When KGaGeAs2 (R3m) (temperature: 300) is calculated with r²SCAN+rVV10, the lattice thermal conductivity along c at 300 K by the Boltzmann equation in r2SCAN is 3.64 W/(m K).